According to PET-OMat-S (machine-learned potential), RbTlInNbTe<sub>4</sub> (space group I222) has a lowest optical phonon at the zone centre (negative if imaginary) of 19.35 cm⁻¹.